{"formula": "InGaAl₂O₆", "sg": "R3", "xc": "optB88-vdW", "mh* (harmonic average over directions) [m₀]": 1.809}